Computed values

a shorted capacitor of wurtzite Al0.67Sc0.33N (0001) between Mo(110) electrodes, 8 cation planes thick, ordered alloy with zigzag chains of the rarer cation, bcc Mo strained to fit the film, abrupt single-domain model, with Al in place of the metal of the electrode's first plane at its top interface by RPBE on r2SCAN+rVV10 geometries (remark: not checked against measurements; an electrode reconstructed) → change in mean electron barrier of both interfaces on polarization reversal (Pup − P_down) 0.09 eV, Eup − E_down per unit area 0.07 J m⁻²
amorphous SiOₓ with x = 1.75 (modelled as Si40O70), reaction Si-Si + H2 → Si-H + H-Si of one molecule with one Si-Si bond, at one 2.37 Å bond picked for a low transition state and for a low product, with the attacked Si bonded to 3 O and 1 Si, and the leaving Si to 3 O and 1 Si at angles of 107°, 110° and 112° to the bond by r2SCAN+rVV10 (remark: the glass is a bond-switching model; other bonds change too) → ΔZPE‡ relative to the separated gas molecule and glass host 0.12 eV
isolated Mo atom dissolved in compacted a-SiO2, total cell charge 0, mean over cells of the lowest-energy site by PBEsol on r2SCAN geometries (remark: not checked against measurements; the glass is a bond-switching model) → formation energy in the Mo-rich limit (bulk Mo reference) 5.43 eV, E_sol vs. isolated Mo atom -1.68 eV
added oxygen atom in amorphous Ta50N32O18, single-cell value, site of lowest energy, neighbors Ta (2.10 Å), Ta (2.12 Å), Ta (2.16 Å), Ta (2.18 Å) by DFT-r2SCAN (remark: a most stable site has a host atom moved to another place, and a lower one may have been missed; a learned potential made the glass) → Bader charge on O -1.29 e, est. partial vol. of O 4.4 Å^3, largest single-atom displacement in the host matrix (species: N) 2.48 Å
an extra Rh atom in amorphous TiO2, Fermi level at mid-gap by HSE06 on r2SCAN geometries (remark: not checked against measurements; a learned potential made the glass) → most stable charge state 3 e
reaction Rh(acac)(cod)* + O* → Rh(cyclo[CCH2CH2CHCHCH2CH2CH])(acac)* + OH* on Rh(211), acac: acetylacetonate, cod: 1,5-cyclooctadiene by harmonic transition-state theory on rev-vdW-DF2 (remark: this method missed its lab check on barriers) → log10 of the forward rate constant in site⁻¹ s⁻¹ at 200 °C and unit coverages 1.2, log10 of the forward rate constant in site⁻¹ s⁻¹ at 300 °C and unit coverages 3.4, log10 of the forward rate constant in site⁻¹ s⁻¹ at 400 °C and unit coverages 5.0
tantalum nitride (Ta2N) (#162), migration of the indium interstitial by optB86b-vdW on r2SCAN geometries (remark: not checked against measurements) → in-plane migration barrier, (001) plane 1.37 eV, upper limit on the migration energy for diffusion in all three dimensions 3.14 eV, transition-state solution energy of In, highest saddle, vs. elemental bulk In 10.32 eV
monoclinic Ga2O3, Zn_Ga-V_O, charge 0, spin 1/2, on the O site with 3 Ga at a mean 1.91 Å and the Ga site with 6 O at a mean 2.00 Å, about C1 symmetry, nucleus: O with 3 Ga at 1.84 to 1.95 Å, 1.85 Å from the atom with the most spin by PBEsol on HSE06 geometries (remark: this charge is never the stable one) → ¹⁷O Fermi contact term -47.0 MHz, A_dip(¹⁷O) (A∥ = A_iso + 2A_dip) -9.24 MHz, ¹⁷O quadrupole coupling constant 6.61 MHz, spin-up minus spin-down electron count in the atom's Voronoi cell 0.061 electrons
amorphous In-Zn mixed oxide with a molar In-to-Zn ratio of 5:1, nearest metal to an H on metal at an O vacancy holding two H (charge 0) by HSE06 ΔSCF on r2SCAN geometries (remark: not checked against measurements; a learned potential made the glass; some sites aren't minima in HSE06; some sites include a lasting rearrangement of the glass) → site-averaged In 3d CLS (12 In sites, site BE minus mean In BE in the defect-free film) 0.15 eV, minimum In 3d core-level binding-energy shift over 12 In sites (relative to the In mean in the defect-free film) -0.07 eV, highest In 3d core-level shift among 12 In sites, relative to the mean In 3d binding energy of the defect-free film 0.46 eV, In 3d ΔBE spread (1σ over the 12 selected sites that are In) 0.16 eV, mean core-level binding-energy shift ΔEB of In 3d (6 sites bonded to 4 O and 1 H, zero at the In average of the defect-free film) 0.20 eV, mean core-level binding-energy shift ΔEB of In 3d (3 sites bonded to 5 O and 1 H, zero at the In average of the defect-free film) 0.06 eV
gas-phase formation of HfH3Cl and SiH3Cl from HfH2Cl2 and SiH4 via ligand exchange by ωB97M-V//ωB97X-D3(BJ) (remark: not checked against measurements) → ΔrH(298 K) 129.8 kJ/mol, reaction free energy ΔG at 100 °C and 1 bar 126.1 kJ/mol, reaction free energy ΔG at 200 °C and 1 bar 124.8 kJ/mol, reaction free energy ΔG at 300 °C and 1 bar 123.5 kJ/mol, reaction free energy ΔG at 400 °C and 1 bar 122.0 kJ/mol
Br-substituted 2H-WSe2 (P63/mmc, 2.08% of Se replaced, N_Br = 6.7×10²⁰ cm⁻³), bulk layered solid, periodic dopant array in the neutral charge state, lattice constrained to that of the undoped solid (r2SCAN+rVV10) by r2SCAN on r2SCAN+rVV10 geometries (remark: the same calculation in HSE06 missed its lab check) → SOC-induced change in the optical effective mass (undoped host, rigid-band approximation, same electron concentration) 4 %
chromium diffusion along the (10-12)[1-210] symmetric tilt grain boundary in hexagonal close-packed ruthenium by DFT-PBEsol (remark: the same calculation in r2SCAN missed its lab check) → [1-210] diffusion activation energy, migration plus any defect formation 3.90 eV, [10-1-1] diffusion activation energy, migration plus any defect formation 4.35 eV
(11-20) surface of α-AlF3, ligand transfer F* + Hacac → acac* + HF, which hands acac to a top Al atom (originally bonded to 5 F), surface unit cell of 1.39 nm² by r2SCAN+rVV10 (remark: the product has a lower form) → ZPVE correction to ΔE_rxn (separated products relative to separated reactants) -0.09 eV
amorphous Ga-Zn mixed oxide with a molar Ga-to-Zn ratio of 5:1, O atom (bonded to 3 Ga; 3.23 Å from the defect) at interstitial H (charge +1; as a hydroxyl; nearest metals Ga at 2.4 Å, Ga at 2.4 Å, Ga at 2.4 Å, Ga at 2.5 Å and Ga at 2.9 Å) by DFT-r2SCAN (remark: such values missed their lab check; a learned potential made the glass) → ¹⁷O quadrupolar coupling constant C_Q 5.74 MHz, EFG asymmetry parameter η 0.13
La_Al near the a-Al2O3/a-InGaZnO4 interface, 0.7 Å from interface 2 in a-InGaZnO4, coordinated by 4 O by HISS (remark: one site in one model; shallow levels aren't counted; includes a wider rearrangement of the stack) → stable charge q between the valence and conduction band edges of a-InGaZnO4 0.00 e
Al4Sb3As (#215), Si_Al, atomically ordered alloy by DD-RSH-CAM + a hydrogenic model with r2SCAN's band mass (remark: spin-orbit coupling matters here, and is left out; this method missed its lab check) → (+/0) level relative to the valence band maximum 1.45 eV, (+/0) level's depth below the conduction band minimum 0.02 eV